Relaxed structures from a DFT study of PtF6 adsorbed on Si-terminated PtSi(011) (axes b < a < c) precovered with 3.8 N(CH3)2 per nm²

They can include metastable forms and reference structures, such as a clean host or a free molecule. Learned potentials proposed many of the starting structures, and made any amorphous part.

A slab (C12F6H36N6Pt49Si48), relaxed in rev-vdW-DF2 with the first 48 atoms held:
157
Lattice="13.2958 0 0 -5.9615 11.8844 0 0 0 27.5" pbc="T T F"
Si 6.135 1.099 6
Si 12.101 1.52 6
Si 1.321 4.07 6
Si 7.286 4.491 6
Si -3.494 7.041 6
Si 2.472 7.462 6
Si 4.988 10.012 6
Si -2.342 10.433 6
Pt 3.877 0.831 6.859
Pt 8.06 2.352 6.859
Pt -0.938 3.802 6.859
Pt 3.245 5.323 6.859
Pt 7.544 6.773 6.859
Pt -1.569 8.294 6.859
Pt 2.729 9.744 6.859
Pt 6.912 11.265 6.859
Pt 10.164 0.376 7.21
Pt 1.167 1.826 7.21
Pt 5.35 3.347 7.21
Pt 9.648 4.797 7.21
Pt 0.535 6.318 7.21
Pt 4.834 7.768 7.21
Pt -4.279 9.289 7.21
Pt 0.019 10.739 7.21
Si 7.906 0.108 8.069
Si 10.422 2.658 8.069
Si 3.091 3.079 8.069
Si 5.607 5.629 8.069
Si -1.723 6.051 8.069
Si 0.793 8.601 8.069
Si 6.758 9.022 8.069
Si -4.021 11.572 8.069
Si 4.608 0.151 9.099
Si 7.124 2.701 9.099
Si -0.206 3.122 9.099
Si 2.31 5.672 9.099
Si 8.275 6.093 9.099
Si -2.505 8.643 9.099
Si 3.461 9.065 9.099
Si 5.977 11.615 9.099
Pt 0.567 0.984 9.958
Pt 4.866 2.433 9.958
Pt 9.049 3.955 9.958
Pt 0.051 5.405 9.958
Pt 4.234 6.926 9.958
Pt 8.533 8.376 9.958
Pt -0.58 9.897 9.958
Pt 3.719 11.347 9.958
Pt 6.945 0.448 10.239
Pt 1.541 7.892 10.231
Pt 5.786 9.383 10.24
Pt 11.183 1.955 10.262
Pt 2.117 3.442 10.275
Pt 6.361 4.929 10.251
Pt -2.687 6.417 10.283
Pt -3.27 10.861 10.259
Si 2.841 1.298 11.072
Si 8.934 1.648 11.052
Si -1.955 4.268 11.078
Si 4.113 4.628 11.077
Si 6.523 7.239 11.083
Si -0.699 7.597 11.101
Si 1.706 10.177 11.113
Si 7.783 10.555 11.08
Si -0.427 1.2 12.303
Si 5.492 1.634 12.276
Si 8.043 4.194 12.277
Si 0.717 4.589 12.298
Si 3.192 7.155 12.323
Si 9.176 7.553 12.311
Si -1.63 10.105 12.255
Si 4.367 10.534 12.311
Pt 0.85 6.893 12.948
Pt 10.5 0.985 13.043
Pt 5.693 3.927 13.012
Pt 5.208 8.32 12.989
Pt 0.35 11.331 12.996
Pt 3.56 0.403 13.131
Pt 7.803 1.934 13.107
Pt 1.541 2.373 13.103
Pt 10.015 5.342 13.074
Pt -3.968 9.847 13.051
Pt -1.209 3.394 13.159
Pt 3.01 4.844 13.165
Pt 7.239 6.348 13.168
Pt -1.799 7.839 13.212
Pt 2.363 9.397 13.234
Pt 6.667 10.811 13.155
Si 2.588 11.701 14.012
Si 1.342 0.125 14.146
Si 3.827 2.722 14.145
Si 9.845 3.114 14.146
Si 4.965 6.07 14.12
Si -1.05 5.703 14.163
Si 7.404 8.677 14.151
Si -0.034 9.159 14.328
F -0.956 9.983 15.413
H 6.164 1.73 15.518
F 3.282 9.078 15.457
F 0.682 8.28 15.647
F 2.663 11.75 15.616
H -0.43 1.539 15.826
N 4.192 2.443 15.807
H 0.257 3.777 15.752
N 4.736 6.032 15.819
H 2.703 6.589 15.774
N 1.167 0.172 15.855
N 9.679 3.161 15.856
H 8.851 5.089 15.871
N -0.834 5.572 15.862
H 9.283 7.467 15.854
N 7.468 8.53 15.862
H 6.709 5.406 16.14
H 5.581 9.478 16.096
H -3.327 10.555 16.119
H 10.527 1.251 16.171
C 5.371 1.716 16.278
H -1.778 7.42 16.282
H 2.3 3.13 16.423
H 5.138 0.661 16.513
C 0.09 0.876 16.531
C -0.122 4.483 16.504
C 3.462 6.247 16.488
C 9.092 4.277 16.57
C 8.527 7.825 16.567
C 10.06 2.063 16.738
C 5.754 5.453 16.676
C 6.351 8.975 16.697
C -4.032 11.156 16.711
C 3.189 2.641 16.841
C -1.287 6.59 16.807
H 12.648 0.169 16.952
H 5.482 4.426 16.98
H 3.106 5.316 16.957
Pt 2.003 9.208 16.991
H 8.173 3.961 17.098
H 0.731 4.874 17.09
H 8.123 6.959 17.119
H 5.764 2.192 17.194
H -0.783 3.932 17.199
H 5.867 8.126 17.203
H 2.885 1.685 17.292
H 9.187 1.65 17.269
H 9.796 4.664 17.328
H 3.56 7.016 17.274
H 9.031 8.477 17.302
H -4.708 10.484 17.259
H 0.484 1.489 17.362
H -0.445 7.007 17.385
H 10.78 2.431 17.492
H -2.01 6.152 17.519
H 6.699 9.672 17.479
H -3.449 11.718 17.461
H 5.885 6.057 17.591
H 3.592 3.275 17.652
F 3.326 10.008 18.122
F 0.696 9.238 18.402

A slab (C12F6H36N6Pt49Si48, net moment 0.9 μB), relaxed in rev-vdW-DF2 with the first 48 atoms held:
157
Lattice="13.2958 0 0 -5.9615 11.8844 0 0 0 27.5" pbc="T T F"
Si 6.135 1.099 6
Si 12.101 1.52 6
Si 1.321 4.07 6
Si 7.286 4.491 6
Si -3.494 7.041 6
Si 2.472 7.462 6
Si 4.988 10.012 6
Si -2.342 10.433 6
Pt 3.877 0.831 6.859
Pt 8.06 2.352 6.859
Pt -0.938 3.802 6.859
Pt 3.245 5.323 6.859
Pt 7.544 6.773 6.859
Pt -1.569 8.294 6.859
Pt 2.729 9.744 6.859
Pt 6.912 11.265 6.859
Pt 10.164 0.376 7.21
Pt 1.167 1.826 7.21
Pt 5.35 3.347 7.21
Pt 9.648 4.797 7.21
Pt 0.535 6.318 7.21
Pt 4.834 7.768 7.21
Pt -4.279 9.289 7.21
Pt 0.019 10.739 7.21
Si 7.906 0.108 8.069
Si 10.422 2.658 8.069
Si 3.091 3.079 8.069
Si 5.607 5.629 8.069
Si -1.723 6.051 8.069
Si 0.793 8.601 8.069
Si 6.758 9.022 8.069
Si -4.021 11.572 8.069
Si 4.608 0.151 9.099
Si 7.124 2.701 9.099
Si -0.206 3.122 9.099
Si 2.31 5.672 9.099
Si 8.275 6.093 9.099
Si -2.505 8.643 9.099
Si 3.461 9.065 9.099
Si 5.977 11.615 9.099
Pt 0.567 0.984 9.958
Pt 4.866 2.433 9.958
Pt 9.049 3.955 9.958
Pt 0.051 5.405 9.958
Pt 4.234 6.926 9.958
Pt 8.533 8.376 9.958
Pt -0.58 9.897 9.958
Pt 3.719 11.347 9.958
Pt 6.946 0.453 10.248
Pt 1.547 7.887 10.244
Pt 11.191 1.959 10.269
Pt 2.115 3.447 10.272
Pt 6.354 4.927 10.251
Pt -2.69 6.406 10.262
Pt 5.785 9.383 10.25
Pt -3.27 10.867 10.262
Si 8.942 1.649 11.039
Si 2.836 1.304 11.074
Si -1.959 4.27 11.1
Si 4.108 4.624 11.092
Si 6.51 7.241 11.079
Si -0.692 7.578 11.077
Si 1.73 10.18 11.098
Si 7.781 10.559 11.083
Si -0.445 1.207 12.306
Si 5.47 1.63 12.266
Si 8.037 4.196 12.278
Si 0.696 4.605 12.319
Si 3.206 7.143 12.334
Si 9.162 7.56 12.299
Si -1.634 10.109 12.263
Si 4.386 10.53 12.3
Pt 10.491 0.964 13.029
Pt 5.68 3.917 13.023
Pt 0.873 6.935 13.047
Pt 5.199 8.318 13.037
Pt 0.369 11.317 12.987
Pt 3.548 0.402 13.137
Pt 7.793 1.922 13.085
Pt 1.517 2.38 13.091
Pt 10.008 5.361 13.07
Pt 7.226 6.345 13.149
Pt -3.963 9.855 13.059
Pt -1.253 3.402 13.205
Pt 3.005 4.848 13.191
Pt -1.819 7.825 13.158
Pt 2.419 9.389 13.238
Pt 6.676 10.811 13.163
Si 0.103 9.1 14.05
Si 3.799 2.703 14.149
Si 9.758 3.09 14.145
Si 4.975 6.065 14.146
Si 7.427 8.664 14.145
Si 2.603 11.707 14.055
Si 1.33 0.133 14.16
Si -1.058 5.7 14.168
H 5.831 1.191 15.544
F -0.222 9.374 15.602
F 2.578 11.866 15.649
H -0.609 1.378 15.746
H 9.384 7.341 15.691
F 3.366 9.26 15.703
N 4.114 2.4 15.817
H 7.379 3.028 15.76
N 9.482 3.108 15.837
H 0.498 3.954 15.759
N 7.593 8.436 15.837
N 1.107 0.171 15.861
N -0.756 5.644 15.856
N 4.845 6.031 15.853
H 2.903 6.863 15.968
H 6.804 5.297 16.076
H 11.541 3.148 16.246
H -1.808 7.437 16.229
H 5.735 9.387 16.198
H -3.232 10.744 16.198
C 5.077 1.417 16.309
H 2.523 3.627 16.425
C -0.056 0.79 16.491
C 8.195 2.936 16.489
C 0.218 4.752 16.462
C 8.69 7.71 16.457
H 4.591 0.468 16.592
C 5.865 5.361 16.642
C 3.672 6.429 16.618
H 1.121 5.317 16.749
C 6.526 8.857 16.741
C 3.164 2.837 16.83
C 10.59 3.046 16.779
C -1.194 6.703 16.764
C -4.04 11.242 16.754
H 12.549 0.038 16.91
H 5.556 4.335 16.912
H 8.132 1.944 16.968
H 8.315 6.84 17.026
H 5.591 1.813 17.202
H 2.521 2.009 17.171
H 3.25 5.567 17.16
H -0.328 7.234 17.197
H 6.071 7.99 17.244
H -4.046 8.353 17.16
H 0.259 1.466 17.307
H 10.581 2.081 17.317
H 8.066 3.706 17.27
H -4.651 10.474 17.25
H -0.192 4.287 17.377
H 3.94 7.195 17.364
H 10.515 3.865 17.517
H 6.911 9.53 17.526
H -3.586 11.865 17.545
H 6.052 5.919 17.576
H -1.796 6.269 17.583
F 1.605 8.361 17.609
Pt 2.996 9.692 17.602
F 4.413 11 17.558
H 3.7 3.236 17.709
F 2.681 10.078 19.439

A slab (C12F6H36N6Pt49Si48), relaxed in rev-vdW-DF2 with the first 48 atoms held:
157
Lattice="13.2958 0 0 -5.9615 11.8844 0 0 0 27.5" pbc="T T F"
Si 6.135 1.099 6
Si 12.101 1.52 6
Si 1.321 4.07 6
Si 7.286 4.491 6
Si -3.494 7.041 6
Si 2.472 7.462 6
Si 4.988 10.012 6
Si -2.342 10.433 6
Pt 3.877 0.831 6.859
Pt 8.06 2.352 6.859
Pt -0.938 3.802 6.859
Pt 3.245 5.323 6.859
Pt 7.544 6.773 6.859
Pt -1.569 8.294 6.859
Pt 2.729 9.744 6.859
Pt 6.912 11.265 6.859
Pt 10.164 0.376 7.21
Pt 1.167 1.826 7.21
Pt 5.35 3.347 7.21
Pt 9.648 4.797 7.21
Pt 0.535 6.318 7.21
Pt 4.834 7.768 7.21
Pt -4.279 9.289 7.21
Pt 0.019 10.739 7.21
Si 7.906 0.108 8.069
Si 10.422 2.658 8.069
Si 3.091 3.079 8.069
Si 5.607 5.629 8.069
Si -1.723 6.051 8.069
Si 0.793 8.601 8.069
Si 6.758 9.022 8.069
Si -4.021 11.572 8.069
Si 4.608 0.151 9.099
Si 7.124 2.701 9.099
Si -0.206 3.122 9.099
Si 2.31 5.672 9.099
Si 8.275 6.093 9.099
Si -2.505 8.643 9.099
Si 3.461 9.065 9.099
Si 5.977 11.615 9.099
Pt 0.567 0.984 9.958
Pt 4.866 2.433 9.958
Pt 9.049 3.955 9.958
Pt 0.051 5.405 9.958
Pt 4.234 6.926 9.958
Pt 8.533 8.376 9.958
Pt -0.58 9.897 9.958
Pt 3.719 11.347 9.958
Pt 6.932 0.468 10.243
Pt 1.547 7.889 10.248
Pt 11.179 1.957 10.266
Pt 2.121 3.438 10.271
Pt 6.362 4.927 10.271
Pt -2.694 6.409 10.271
Pt 5.792 9.381 10.258
Pt -3.266 10.864 10.258
Si 1.707 10.207 11.041
Si 2.845 1.295 11.091
Si 8.929 1.654 11.07
Si -1.96 4.266 11.082
Si 4.121 4.609 11.095
Si 6.521 7.236 11.09
Si -0.693 7.577 11.074
Si 7.789 10.555 11.086
Si -0.424 1.199 12.303
Si 5.511 1.638 12.298
Si 8.015 4.169 12.294
Si 0.719 4.586 12.303
Si 3.223 7.117 12.299
Si 9.159 7.551 12.3
Si -1.625 10.106 12.277
Si 4.392 10.534 12.273
Pt 10.508 0.97 13.047
Pt 0.871 6.9 13.041
Pt 5.193 8.325 13.041
Pt 0.389 11.294 13.012
Pt 1.546 2.366 13.102
Pt 5.681 3.932 13.081
Pt 9.992 5.328 13.063
Pt 2.423 9.316 13.117
Pt -3.959 9.845 13.057
Pt 3.585 0.402 13.156
Pt 7.819 1.887 13.152
Pt -1.219 3.394 13.169
Pt 3.009 4.85 13.178
Pt 7.228 6.358 13.183
Pt -1.818 7.806 13.154
Pt 6.679 10.813 13.166
Si 0.14 9.06 14.02
Si 2.645 11.612 14.014
Si 1.352 0.117 14.163
Si 3.816 2.723 14.172
Si 9.825 3.105 14.152
Si -1.068 5.681 14.17
Si 4.967 6.113 14.171
Si 7.41 8.68 14.168
H 3.025 7.636 15.642
F -0.121 9.262 15.588
F 2.909 11.364 15.576
H 6.08 1.808 15.697
N 9.584 3.158 15.849
H -0.022 3.668 15.838
H 8.599 5.017 15.816
N 4.63 6.267 15.846
H 9.285 7.392 15.834
N 1.189 0.14 15.871
H -0.484 1.416 15.861
N 4.078 2.484 15.851
N -0.89 5.583 15.871
N 7.523 8.547 15.875
H -3.182 10.646 16.111
H 10.453 1.259 16.175
H -1.708 7.504 16.216
H 5.699 9.589 16.172
H 2.076 2.983 16.265
H 6.113 4.843 16.314
C 5.279 1.891 16.445
C 3.495 7.004 16.408
C 8.972 4.279 16.539
C 0.087 0.793 16.563
C -0.272 4.462 16.555
C 8.556 7.781 16.558
C 9.942 2.051 16.736
C 6.457 9.037 16.745
C -3.911 11.203 16.717
C 3.002 2.733 16.798
C 5.38 5.486 16.82
H 2.729 6.311 16.8
C -1.188 6.706 16.761
H 5.078 0.884 16.851
H 12.69 0.056 17.006
H 0.652 4.785 17.071
H 8.115 6.929 17.103
H 9.054 1.613 17.222
H 8.133 3.925 17.165
H 9.703 4.778 17.202
H -0.274 7.136 17.206
H 3.809 7.661 17.235
H 5.647 2.515 17.277
H -0.955 4.044 17.318
H 5.954 8.206 17.261
H -4.198 8.403 17.292
H -4.511 10.485 17.296
H 0.462 1.437 17.379
H 2.824 1.849 17.428
H 4.708 4.849 17.415
H -3.345 11.817 17.437
H 10.626 2.419 17.523
H 3.248 3.572 17.473
H 5.915 6.145 17.527
H 6.863 9.707 17.522
H -1.846 6.36 17.579
F 7.485 0.414 18.179
F 1.259 8.454 18.189
F 3.303 10.21 18.215
Pt 1.391 10.375 18.195
F -0.522 10.545 18.16

A slab (C12F6H36N6Pt49Si48, net moment 1.1 μB), relaxed in rev-vdW-DF2 with the first 48 atoms held:
157
Lattice="13.2958 0 0 -5.9615 11.8844 0 0 0 27.5" pbc="T T F"
Si 6.135 1.099 6
Si 12.101 1.52 6
Si 1.321 4.07 6
Si 7.286 4.491 6
Si -3.494 7.041 6
Si 2.472 7.462 6
Si 4.988 10.012 6
Si -2.342 10.433 6
Pt 3.877 0.831 6.859
Pt 8.06 2.352 6.859
Pt -0.938 3.802 6.859
Pt 3.245 5.323 6.859
Pt 7.544 6.773 6.859
Pt -1.569 8.294 6.859
Pt 2.729 9.744 6.859
Pt 6.912 11.265 6.859
Pt 10.164 0.376 7.21
Pt 1.167 1.826 7.21
Pt 5.35 3.347 7.21
Pt 9.648 4.797 7.21
Pt 0.535 6.318 7.21
Pt 4.834 7.768 7.21
Pt -4.279 9.289 7.21
Pt 0.019 10.739 7.21
Si 7.906 0.108 8.069
Si 10.422 2.658 8.069
Si 3.091 3.079 8.069
Si 5.607 5.629 8.069
Si -1.723 6.051 8.069
Si 0.793 8.601 8.069
Si 6.758 9.022 8.069
Si -4.021 11.572 8.069
Si 4.608 0.151 9.099
Si 7.124 2.701 9.099
Si -0.206 3.122 9.099
Si 2.31 5.672 9.099
Si 8.275 6.093 9.099
Si -2.505 8.643 9.099
Si 3.461 9.065 9.099
Si 5.977 11.615 9.099
Pt 0.567 0.984 9.958
Pt 4.866 2.433 9.958
Pt 9.049 3.955 9.958
Pt 0.051 5.405 9.958
Pt 4.234 6.926 9.958
Pt 8.533 8.376 9.958
Pt -0.58 9.897 9.958
Pt 3.719 11.347 9.958
Pt 6.932 0.468 10.244
Pt 1.547 7.889 10.248
Pt 11.179 1.956 10.267
Pt 2.121 3.439 10.272
Pt 6.362 4.927 10.271
Pt -2.694 6.409 10.272
Pt 5.792 9.381 10.258
Pt -3.266 10.864 10.258
Si 1.707 10.207 11.041
Si 2.845 1.295 11.091
Si 8.929 1.653 11.07
Si -1.96 4.266 11.082
Si 4.121 4.609 11.094
Si 6.521 7.236 11.089
Si -0.693 7.577 11.075
Si 7.789 10.556 11.086
Si -0.425 1.2 12.302
Si 5.511 1.638 12.298
Si 8.015 4.169 12.294
Si 0.718 4.587 12.303
Si 3.222 7.118 12.298
Si 9.16 7.551 12.3
Si -1.625 10.106 12.277
Si 4.391 10.534 12.273
Pt 0.871 6.9 13.042
Pt 5.193 8.325 13.042
Pt 0.388 11.295 13.013
Pt 10.507 0.969 13.05
Pt 1.545 2.366 13.101
Pt 5.68 3.933 13.08
Pt 9.992 5.329 13.063
Pt 2.422 9.317 13.117
Pt -3.959 9.845 13.057
Pt 3.584 0.402 13.156
Pt 7.819 1.888 13.152
Pt -1.22 3.394 13.169
Pt 3.009 4.851 13.177
Pt 7.228 6.359 13.183
Pt -1.818 7.807 13.156
Pt 6.678 10.813 13.165
Si 0.14 9.06 14.022
Si 2.644 11.612 14.016
Si 1.351 0.118 14.162
Si 3.815 2.724 14.17
Si 9.825 3.106 14.152
Si -1.069 5.681 14.17
Si 4.966 6.113 14.17
Si 7.41 8.68 14.168
H 3.027 7.634 15.646
F -0.114 9.264 15.591
F 2.9 11.364 15.58
H 6.077 1.812 15.699
N 4.076 2.487 15.85
N 9.586 3.161 15.849
H -0.031 3.663 15.837
H 8.61 5.025 15.816
N 4.632 6.266 15.847
H 9.287 7.398 15.835
N 1.186 0.142 15.87
H -0.49 1.415 15.857
N -0.892 5.581 15.871
N 7.524 8.549 15.875
H -3.187 10.647 16.112
H 10.444 1.258 16.176
H -1.702 7.505 16.218
H 5.699 9.59 16.169
H 2.072 2.981 16.259
H 6.121 4.847 16.311
C 5.276 1.895 16.446
C 3.496 6.999 16.41
C 8.979 4.285 16.54
C 0.082 0.794 16.561
C -0.278 4.458 16.555
C 8.557 7.785 16.559
C 9.938 2.053 16.737
C 6.456 9.038 16.744
C -3.915 11.206 16.718
H 5.073 0.888 16.85
C 2.998 2.737 16.795
C 5.384 5.485 16.818
H 2.73 6.304 16.798
C -1.185 6.705 16.762
H 12.687 0.057 17.005
H 0.647 4.777 17.07
H 8.116 6.931 17.102
H 9.048 1.621 17.224
H 8.139 3.937 17.166
H 9.714 4.781 17.202
H -0.269 7.131 17.205
H 3.81 7.652 17.24
H 5.642 2.518 17.279
H -0.962 4.042 17.317
H 5.953 8.206 17.258
H -4.2 8.406 17.294
H -4.514 10.49 17.299
H 0.456 1.439 17.376
H 2.822 1.855 17.429
H 4.715 4.841 17.41
H -3.348 11.822 17.436
H 10.625 2.417 17.523
H 3.24 3.58 17.467
H 5.916 6.143 17.528
H 6.86 9.708 17.522
H -1.842 6.361 17.582
F 7.464 0.431 18.205
F 1.256 8.477 18.211
F 3.286 10.243 18.247
Pt 1.378 10.395 18.218
F -0.531 10.553 18.177

A slab (C12F6H36N6Pt49Si48, net moment 0.3 μB), relaxed in rev-vdW-DF2 with the first 48 atoms held:
157
Lattice="13.2958 0 0 -5.9615 11.8844 0 0 0 27.5" pbc="T T F"
Si 6.135 1.099 6
Si 12.101 1.52 6
Si 1.321 4.07 6
Si 7.286 4.491 6
Si -3.494 7.041 6
Si 2.472 7.462 6
Si 4.988 10.012 6
Si -2.342 10.433 6
Pt 3.877 0.831 6.859
Pt 8.06 2.352 6.859
Pt -0.938 3.802 6.859
Pt 3.245 5.323 6.859
Pt 7.544 6.773 6.859
Pt -1.569 8.294 6.859
Pt 2.729 9.744 6.859
Pt 6.912 11.265 6.859
Pt 10.164 0.376 7.21
Pt 1.167 1.826 7.21
Pt 5.35 3.347 7.21
Pt 9.648 4.797 7.21
Pt 0.535 6.318 7.21
Pt 4.834 7.768 7.21
Pt -4.279 9.289 7.21
Pt 0.019 10.739 7.21
Si 7.906 0.108 8.069
Si 10.422 2.658 8.069
Si 3.091 3.079 8.069
Si 5.607 5.629 8.069
Si -1.723 6.051 8.069
Si 0.793 8.601 8.069
Si 6.758 9.022 8.069
Si -4.021 11.572 8.069
Si 4.608 0.151 9.099
Si 7.124 2.701 9.099
Si -0.206 3.122 9.099
Si 2.31 5.672 9.099
Si 8.275 6.093 9.099
Si -2.505 8.643 9.099
Si 3.461 9.065 9.099
Si 5.977 11.615 9.099
Pt 0.567 0.984 9.958
Pt 4.866 2.433 9.958
Pt 9.049 3.955 9.958
Pt 0.051 5.405 9.958
Pt 4.234 6.926 9.958
Pt 8.533 8.376 9.958
Pt -0.58 9.897 9.958
Pt 3.719 11.347 9.958
Pt 6.937 0.461 10.242
Pt 6.356 4.928 10.231
Pt 11.18 1.96 10.269
Pt 2.124 3.438 10.26
Pt -2.682 6.41 10.289
Pt 1.549 7.901 10.265
Pt 5.796 9.381 10.257
Pt -3.263 10.873 10.297
Si 2.85 1.298 11.104
Si 8.942 1.628 11.079
Si -1.956 4.263 11.106
Si 4.118 4.616 11.094
Si 6.517 7.233 11.077
Si -0.698 7.601 11.087
Si 1.694 10.214 11.101
Si 7.793 10.558 11.072
Si -0.462 1.235 12.293
Si 5.492 1.624 12.302
Si 8.086 4.187 12.293
Si 0.709 4.589 12.292
Si 3.228 7.147 12.271
Si 9.213 7.583 12.31
Si -1.629 10.134 12.312
Si 4.37 10.565 12.272
Pt 1.538 2.405 13.04
Pt 5.74 3.951 12.969
Pt 0.889 6.891 13.023
Pt 0.368 11.313 13.025
Pt 10.502 1 13.116
Pt 7.807 1.891 13.129
Pt 10.05 5.376 13.131
Pt 7.264 6.359 13.145
Pt 5.211 8.344 13.06
Pt -3.978 9.878 13.127
Pt 6.655 10.821 13.116
Pt 3.532 0.431 13.22
Pt -1.237 3.408 13.203
Pt 3.022 4.858 13.2
Pt -1.775 7.862 13.195
Pt 2.439 9.325 13.182
Si 4.98 6.074 14.029
Si 2.643 11.624 14.032
Si 3.795 2.723 14.14
Si 7.427 8.682 14.148
Si 1.231 0.188 14.2
Si 9.785 3.148 14.17
Si -0.962 5.724 14.179
Si 0.208 9.028 14.17
N 0.582 0.548 15.739
H 5.051 0.662 15.731
H 8.399 5.145 15.678
H 1.471 5.823 15.675
N 4.309 2.645 15.77
N 9.25 3.212 15.809
N 7.536 8.448 15.842
H 6.591 10.782 15.847
N -0.615 5.566 15.854
N 0.078 9.135 15.869
H 6.29 1.92 16.037
H -1.751 8.09 15.959
H -3.794 9.203 15.974
H 1.867 2.184 16.122
H 5.506 7.897 16.094
H 9.946 1.268 16.249
C 5.241 1.617 16.237
H 1.93 10.116 16.185
H 0.113 2.518 16.325
H 3.383 4.46 16.318
H 11.873 0.458 16.365
C 8.409 4.275 16.35
H -2.647 5.407 16.356
C 0.711 5.653 16.449
C 6.822 11.714 16.378
C 0.917 1.766 16.469
H 7.37 3.923 16.481
C 8.754 8.71 16.605
C -1.152 8.781 16.57
C 9.403 2.091 16.731
C 4.136 3.757 16.698
C 6.431 8.002 16.679
C 1.041 9.796 16.746
H 5.083 4.314 16.84
C -1.664 5.296 16.827
H -1.747 9.682 16.78
F -2.858 11.41 16.873
H 0.953 4.722 16.993
H 9.175 7.77 17.006
H 8.421 1.715 17.068
H -1.577 4.277 17.244
H 0.753 6.49 17.17
H 6.663 7.035 17.161
H 5.101 1.451 17.314
H 8.784 4.592 17.339
H 0.574 10.655 17.256
H 7.097 11.494 17.422
H 1.022 1.532 17.539
H -0.913 8.311 17.536
H 6.253 8.742 17.479
H 1.369 9.085 17.526
H 8.544 9.373 17.459
H 9.972 2.405 17.624
H 3.807 3.36 17.672
H -1.597 6.017 17.66
F 3.161 1.561 18.712
F -0.836 11.527 18.717
Pt -2.775 11.506 18.837
F -2.767 9.572 18.927
F -4.716 11.472 18.904
F -2.693 11.612 20.737
